[r2SCAN+U+rVV10] iron(II) chloride (FeCl2) (C2/m, no. 12): elastic constant (C44) = 5.7 GPa, elastic constant (C55) = 6.8 GPa, elastic constant (C66) = 6.7 GPa, elastic constant (C15) = 1.4 GPa, elastic constant (C25) = -1.5 GPa, elastic constant (C35) = 0.0 GPa
[r2SCAN] In1 W1 Zr2 (P4/mmm, no. 123): volume = 20.5 Å³ per atom
[r2SCAN] C2 Co1 Y1 (Cc, no. 9): formation energy = -0.39 eV per atom
[r2SCAN] Ca3 Sn12 Y1 (P4/mmm, no. 123): bulk modulus = 52 GPa
[r2SCAN+rVV10] Ca1 Pb1 Rb2 Sb2 (Ibam, no. 72): calculated least direct gap = 0.63 eV, calculated band gap with spin-orbit coupling = 0.47 eV
[r2SCAN] In1 Ir2 Sn1 Sr1 (P4/nmm, no. 129): states at the Fermi level per eV per atom of its element (Sr 4d) = 0.30, states at the Fermi level per eV per atom of its element (Ir 5d) = 0.37, states at the Fermi level per eV per atom of its element (In 5s) = 0.068, states at the Fermi level per eV per atom of its element (In 5p) = 0.34, states at the Fermi level per eV per atom of its element (Sn 5s) = 0.062, states at the Fermi level per eV per atom of its element (Sn 5p) = 0.22
[r2SCAN] Cu1 Pd5 (C2/m, no. 12): elastic constant (C44) = 45.8 GPa, elastic constant (C55) = 51.8 GPa, elastic constant (C66) = 62.7 GPa, elastic constant (C15) = 22.6 GPa, elastic constant (C25) = -24.6 GPa, elastic constant (C35) = 3.1 GPa
[r2SCAN] κ-aluminum trifluoride: mean electron effective mass = 0.58 electron masses
[r2SCAN] Pt3Cu6Au (P21/m): formation energy = -0.14 eV per atom
[r2SCAN] Cu4 La3 O2 Sb4 (I4/mmm, no. 139): volume = 20.9 Å³ per atom
[r2SCAN+rVV10] C16H15 (P-1, no. 2): distance to the next valence band = 1.09 eV
[r2SCAN shifted to the HSE06 gap] K2CO3 (P63/mmc): onset of direct absorption at 1 per μm = 6.89 eV, calculated onset above band gap = 1.66 eV, onset of direct absorption at 10 per μm = 8.34 eV, direct absorption at 589 nm = 0.00 per μm, efficiency of an ideal solar cell 0.5 μm thick by direct absorption = 0.0 %
[HSE06] Br6 H1 Os1 Rb1 (P1, no. 1): calculated band gap = 1.54 eV
[r2SCAN+rVV10] P1 Se4 Y1 (P-1, no. 2): mean Bader basin volume (Y) = 15.5 Å³, mean Bader basin volume (P) = 14.6 Å³, mean Bader basin volume (Se) = 32.9 Å³
[r2SCAN+rVV10] Ca1 Sb1 Sn2 (P4/mmm, no. 123): field gradient Vzz (Ca) = 1.04 ×10²¹ V/m², field gradient's asymmetry (Ca) = 0.00, quadrupole coupling size (Ca) = 1.03 MHz, highest NQR line (Ca) = 0.220 MHz, field gradient Vzz (Sn) = -11.3 ×10²¹ V/m², field gradient's asymmetry (Sn) = 0.87
[r2SCAN+rVV10] Al1 Cd2 Li1 Te4 (I-4, no. 82): mean electron effective mass = 0.18 electron masses
[r2SCAN] Y2WO4(TeO3)2 (C2/c): electron density of states mass = 9.9 m_e, effective density of conduction states at 300 K = 7.8e+20 per cm³, distance to the next conduction band = 0.00 eV, hole mass = 2.2 m_e, hole density of states mass = 4.3 m_e, effective density of valence states at 300 K = 2.2e+20 per cm³
[r2SCAN] TiNb5Sb2 (P-4m2): shear modulus = 65.6 GPa, Young's modulus = 174 GPa, Poisson ratio = 0.33, density = 8.59 g/cm³, hydrostatic bulk modulus = 171 GPa, universal anisotropy index = 0.22
[r2SCAN+SOC] Ba3Hf2S7 (I4/mmm): valence spin splitting = 0.00 meV, valence spin splitting coefficient α = 0.00 eV Å, conduction spin splitting = 0.00 meV, conduction spin splitting coefficient α = 0.00 eV Å
[HSE06] As1 Li1 Mn1 O5 (P-1, no. 2): calculated least direct gap = 2.84 eV
[r2SCAN] Fe9 Ge2 Zn1 (I4/mmm, no. 139): quadrupole coupling size (Ge) = 2.89 MHz, highest NQR line (Ge) = 0.482 MHz
[r2SCAN] NbAsO4 (Pna21): shear modulus = 42.5 GPa, Young's modulus = 105 GPa, Poisson ratio = 0.23, density = 4.78 g/cm³, hydrostatic bulk modulus = 64.5 GPa, universal anisotropy index = 0.68
[r2SCAN+rVV10] C17H14Cu2I2NP (P-1, no. 2): electrons per atom (filled shells, N 2p) = 3.2, band centre from the valence band top (filled shells, N 2p) = -5.68 eV, electrons per atom (filled shells, H 1s) = 0.7, band centre from the valence band top (filled shells, H 1s) = -6.93 eV, electrons per atom (filled shells, Cu 3d) = 9.8, band centre from the valence band top (filled shells, Cu 3d) = -1.68 eV
[r2SCAN+rVV10] Mg2 Rb2 S3 (C2/m, no. 12): electrons per atom (filled shells, Rb 4p) = 6.0, band centre from the valence band top (filled shells, Rb 4p) = -10.52 eV, electrons per atom (filled shells, S 3p) = 5.4, band centre from the valence band top (filled shells, S 3p) = -1.68 eV